Simulation summary

* substrate-free (100) slab of 6 cation planes cut from body-centered tetragonal AlN (space group P42/mnm), indices based on a 5.3 × 5.3 × 3.1 Å unit cell, 2×1 supercell, coverage of 2 H2O per 33 Å² on each side: r2SCAN on r2SCAN+rVV10 geometries (remark: not checked against measurements) energy above the bulk hexagonal wurtzite phase (P63mc) plus free H2O at 0 K -106.9 meV per cation, energy difference between the parent bulk and wurtzite (P63mc), parent minus wurtzite 63.7 meV per cation
* a free-standing (100) film of 8 cation layers cut from rock salt (Fm-3m) ZnO, 2×2 cell, with 4 H2O taken up on each face per 36 Å² cell: r2SCAN on r2SCAN+rVV10 geometries (remark: not checked against measurements) energy above the bulk hexagonal wurtzite phase (P63mc) plus free H2O at 0 K 124.1 meV per cation, energy difference between the parent bulk and wurtzite (P63mc), parent minus wurtzite 203.3 meV per cation